DFT results

diffusion of the interstitial O along the coincidence interface of RuAl(110) with N-terminated TiN(111), 13:21 surface unit cells, twist angle 11.3°, in-plane strain in TiN of 1.7% and -1.2%
functional: RPBE
remark: the same calculation in r2SCAN missed its lab check; an idealized interface; metastable, as the host can rebuild around the defect
segregation energy from the same defect in bulk RuAl (negative if bound): -0.64 eV